Calculated properties

We ran HSE06 hybrid DFT on Ga_B in cubic scandium nickel boride Sc2Ni6B (No. 225) (on 1 of 4 sublattice sites) (remark: doubtful: the average over energy may be far from the value at the Fermi level itself, and can even change the other way) and found that its density of states within about 0.4 eV of the Fermi level is 0.404 states/eV per atom.
When Fe8Ga (Immm) is calculated with HISS, the density of states within about 0.4 eV of the Fermi level is 0.267 states/eV per atom, the spin polarisation near the Fermi level is -29.91 % and the largest spin moment on one atom is 2.980 μB.
We ran r2SCAN meta-GGA on V_Ti (q = 0) (site 1 of 2) in orthorhombic zirconium titanium nitride Zr5Ti3N8 (No. 35) (calculated in a cell of 32 atoms) and found that its density of states within about 0.4 eV of the Fermi level is 0.329 states/eV per atom.
We ran HSE06 hybrid DFT on In_La (q = 0) (14-fold site) in trigonal lanthanum indium carbide La9In3C2 (No. 164) (calculated in a cell of 28 atoms) and found that its density of states within about 0.4 eV of the Fermi level is 0.560 states/eV per atom.
We ran r2SCAN meta-GGA on Ge_i (q = 0) in cubic lanthanum germanide La4Ge3 (No. 220) (calculated in a cell of 28 atoms) and found that its density of states within about 0.4 eV of the Fermi level is 0.426 states/eV per atom.
When Y_La (11-fold site) in monoclinic lanthanum cobalt germanide La2CoGe2 (No. 12) (on 1 of 12 sublattice sites) is calculated with r2SCAN meta-GGA, the density of states within about 0.4 eV of the Fermi level is 0.736 states/eV per atom.
When trigonal zirconium carbide Zr2C (No. 164) is calculated with r²SCAN+SOC, the density of states within about 0.4 eV of the Fermi level is 0.734 states/eV per atom.
When V_F (q = 0) in trigonal zinc niobium fluoride ZnNbF6 (No. 149) (calculated in a cell of 24 atoms) is calculated with DFT (PBEsol), the density of states within about 0.4 eV of the Fermi level is 0.799 states/eV per atom.
When Y_Au (q = 0) (site 2 of 2) in tetragonal Y-Rh-Au compound YRhAu2 (No. 119) (calculated in a cell of 32 atoms) is calculated with r2SCAN meta-GGA, the density of states within about 0.4 eV of the Fermi level is 0.389 states/eV per atom.
When V_Pt (q = 0) (next to 5 Se and 1 Te) in monoclinic Pt4SSe4Te3 (No. 8) (calculated in a cell of 24 atoms) is calculated with rVV10 (remark: doubtful: it relaxed to a cell whose proportions differ from the given one's by over 8%), the density of states within about 0.4 eV of the Fermi level is 0.432 states/eV per atom.
When Zn_Mn in tetragonal Cr-Mn-Pd compound CrMnPd6 (No. 123) (on 1 of 4 sublattice sites) is calculated with r²SCAN+rVV10, the density of states within about 0.4 eV of the Fermi level is 1.048 states/eV per atom, the spin polarisation near the Fermi level is 23.54 %, the net spin moment of the cell is 27.17 μB and the largest spin moment on one atom is 4.296 μB.
We ran TM on Lu_Sc (5-fold site) in trigonal scandium telluride Sc5Te3 (No. 162) (on 1 of 30 sublattice sites) and found that its density of states within about 0.4 eV of the Fermi level is 0.861 states/eV per atom.
When tetragonal Fe-Ni-Al compound Fe2NiAl3 (No. 123) is calculated with r2SCAN meta-GGA, the density of states within about 0.4 eV of the Fermi level is 0.691 states/eV per atom, the spin polarisation near the Fermi level is -56.96 % and the largest spin moment on one atom is 0.555 μB.
When Hf_Zr in rhombohedral yttrium zirconium nitride YZrN2 (No. 166) (on 1 of 7 sublattice sites) is calculated with WC, the density of states within about 0.4 eV of the Fermi level is 0.222 states/eV per atom.
We ran r²SCAN+rVV10 on V_Rh (q = 0) in tetragonal Ca-Y-Rh compound CaYRh2 (No. 123) (calculated in a cell of 32 atoms) and found that its density of states within about 0.4 eV of the Fermi level is 0.400 states/eV per atom.
When monoclinic zirconium iron antimonide Zr10FeSb5 (No. 5) is calculated with r2SCAN meta-GGA, the density of states within about 0.4 eV of the Fermi level is 0.716 states/eV per atom, the spin polarisation near the Fermi level is -1.14 % and the largest spin moment on one atom is 2.613 μB.
When Au_Ir in trigonal Ir-Co-Cu-Al compound IrCoCu2Al6 (No. 156) (on 1 of 4 sublattice sites) is calculated with SOGGA, the density of states within about 0.4 eV of the Fermi level is 0.261 states/eV per atom.
When rock-salt InP is calculated with r2SCAN meta-GGA (remark: doubtful), the density of states within about 0.4 eV of the Fermi level is 0.378 states/eV per atom.
When Cl_O (site 1 of 2) in rhombohedral calcium nickel oxide CaNi4O8 (No. 166) (on 1 of 16 sublattice sites) is calculated with DFT (PBEsol) (remark: doubtful: the moment doesn't fit the electron count, so bands are partly filled on this k-mesh), the density of states within about 0.4 eV of the Fermi level is 0.502 states/eV per atom, the spin polarisation near the Fermi level is 46.69 %, the net spin moment of the cell is 4.874 μB and the largest spin moment on one atom is 1.245 μB.
We ran r²SCAN+SOC on Se substituting for P in Ca5SbP2 (Fmmm) (1 in 8) and found that its density of states within about 0.4 eV of the Fermi level is 0.272 states/eV per atom.
We ran HSE12s on orthorhombic platinum nickel phosphide Pt6Ni5P (No. 71) and found that its density of states within about 0.4 eV of the Fermi level is 0.211 states/eV per atom, its spin polarisation near the Fermi level is -12.81 % and its largest spin moment on one atom is 1.597 μB.
We ran r²SCAN+rVV10 on a neutral Ni vacancy (next to 12 Ni) in VNi7 (Fm-3m) (32-atom cell) (remark: doubtful) and found that its density of states within about 0.4 eV of the Fermi level is 0.937 states/eV per atom, its spin polarisation near the Fermi level is -64.86 %, its net spin moment of the cell is 9.348 μB and its largest spin moment on one atom is 1.041 μB.
When P_B in AlB2-type ScB2 (No. 191) (on 1 of 16 sublattice sites) is calculated with r2SCAN meta-GGA, the density of states within about 0.4 eV of the Fermi level is 0.268 states/eV per atom.
We ran r2SCAN meta-GGA on trigonal Mg-Zn-Sn compound Mg3Zn8Sn (No. 156) and found that its density of states within about 0.4 eV of the Fermi level is 0.269 states/eV per atom.